Computed values

formula, space group, case, functional, remark, result
"β-Si3N4(10-10) (NH2: 4.5 nm⁻², NH: 4.5 nm⁻²)", -, "band of the Si-N stretch of NH2 bonded to Si (mixed with the antisymmetric Si-N stretch of NH bonded to two Si; 4 modes per cell) at the reacting site before the step N-H* + Hf(NMe2)4 → N-Hf(NMe2)3* + HNMe2, 1.3 nm² cell", rev-vdW-DF2, not checked against measurements, "infrared intensity (per cell, field normal to the surface) 120 km/mol"
clean Mo(110) surface, -, "N atom (in C2H6N; bonded to 2 C, and to 2 Mo of the surface; one of 2 alike) of the adsorbed product of the step Ti(NMe2)3* → Ti(NMe2)2* + NMe2* (earlier: Ti(NMe2)4 dissociates at its bond to NMe2), coverage 0.89 per nm²", PBEsol ΔSCF on r²SCAN+rVV10 geometries, "its lab check passed, but had no case like this; the product may have lower forms", "core-level N 1s binding energy (from the Fermi level, calibrated to one measured line) 398.64 eV"
"bare CoSi2(111), ending in a Si-Co-Si trilayer", -, "ordered monolayer of the carboxylic acid C11H5F17O2 (R-COOH → RCOO* + ½ H2, R = 1H,1H,2H,2H-perfluorodecyl), 2.34 molecules per nm², 2 per cell", rev-vdW-DF2, -, number of gauche bonds in the tails 1 per cell; mean number of bonds to the surface 2 per molecule; mean bond length from the molecule's O to the surface's Si 1.80 Å; mean bond length from the molecule's O to the surface's Co 2.04 Å
hydroxylated anatase TiO2(001) surface (4.7 terminal OH/nm²), -, "surface Ti atom (bonded to 4 O, and to O of the adsorbate; 1.5 Å below the adsorbate-free surface's top heavy atom) beside reacted MeCHO (turned into C2H5O2 (with OH from the slab, on Ti)), coverage 0.78 per nm²", r²SCAN+rVV10, the real surface's full reconstruction is left out; other products may be lower, shortest bond length Ti-O 1.78 Å; longest bond length Ti-O 2.04 Å; bond length Ti-O (to the adsorbate) 1.78 Å
amorphous SiO2 with 4.1 OH per nm², -, "band of the Si-O stretch of O bonded to Mo and Si (mixed with the symmetric Mo-O stretch of O bonded to Mo and Si; the higher in wavenumber of 2 such; one mode per cell) at the reacting site before the step O-H* + (O)2MoCl3* → (O)3MoCl2* + HCl (earlier: MoCl5 binds at O-H and loses Cl as HCl, then the grafted group loses Cl as HCl to another O-H), 1.5 nm² cell", rev-vdW-DF2, "not checked against measurements; one small patch, and a learned potential made the glass", "infrared intensity (per cell, field normal to the surface) 250 km/mol"
beta-gallium sesquioxide, "C2/m, monoclinic", "carbon-nitrogen pair (C_O–N_O), charge +1, at a 3-fold site of O, C1 symmetry, local vibrational mode: the highest of 2, mainly a stretch of N-C", r²SCAN, "its lab check passed, but had no case like this", harmonic wavenumber 1467 cm-1; harmonic wavenumber (¹⁵N in place of ¹⁴N at the defect's N) 1445 cm-1; harmonic wavenumber (¹³C in place of ¹²C at the defect's C) 1436 cm-1
a-MgSiO3, -, "one N2 molecule, at one cell's lowest site, centred 2.36 Å from the nearest atom of the undisturbed glass, closest contact N to Mg 2.30 Å", r²SCAN on r²SCAN+rVV10 geometries, not checked against measurements; a learned potential made the glass, "solution energy (from the free gas, negative if bound) 0.70 eV"
a-InGaO (In:Ga = 2:1), -, "O atom (bonded to 2 In and 1 Ga at 1.83 to 2.26 Å), defect-free, quenched sample 7", HSE06 on r²SCAN geometries, such values missed their lab check; a learned potential made the glass, quadrupole coupling C_Q of ¹⁷O 4.21 MHz
"amorphous multicomponent oxide with In, Ga and Zn cations in a mole ratio of 1:4:1", -, "Ga atom (bonded to 4 O; 3.75 Å from the defect) at an O vacancy holding one H (charge +1; as H on metal; the missing O was bonded to 1 In, 2 Ga and 1 Zn; nearest metals Ga at 1.8 Å, In at 2.3 Å, Ga at 2.8 Å, Zn at 2.9 Å and Zn at 3.2 Å)", LAK on r²SCAN geometries, such values missed their lab check; a learned potential made the glass, quadrupole coupling C_Q of ⁷¹Ga -5.4 MHz
reaction Al(C2H5)2* + CuCl* → Al(C2H5)2Cl* + Cu* on Al/Cu-terminated η2-CuAl(001) (axes b < c < a), -, -, harmonic transition-state theory on RPBE//rev-vdW-DF2, "the path's real top is probably higher; only an estimate, as no saddle converged", "log10 of the forward rate constant in s⁻¹ (200 °C, per site at unit coverages) 5.9; log10 of the forward rate constant in s⁻¹ (300 °C, per site at unit coverages) 7.1; log10 of the forward rate constant in s⁻¹ (400 °C, per site at unit coverages) 7.9; log10 of the backward rate constant in s⁻¹ (300 °C, per site at unit coverages) 7.5"
[Hf(C5H7NO4)(OH)2(H2O)2] species in an aqueous medium, -, "distorted pentagonal bipyramidal, singlet, ligand bound by 1 amine N and 2 carboxyl O; ligand, in any protonation state: L-glutamate", B3LYP-D4/C-PCM with no outer waters, -, highest harmonic wavenumber 3843 cm-1
the reaction Ti(cyclo[CCHCHCHCH])Cl3* → TiCl3* + cyclo[CCHCHCHCH]* on Si/Ti-terminated C54-TiSi2(131) (axes a < b < c), -, -, harmonic transition-state theory on RPBE//rev-vdW-DF2, "the saddle has no imaginary mode on a rigid slab; close to its periodic image, so may depend on the cell's size; the barrier may be too low, as DFT didn't follow the whole path; the saddle is mainly another motion than the bond's breaking", "log10 of the backward rate constant in s⁻¹ (300 °C, per site at unit coverages) -14.6"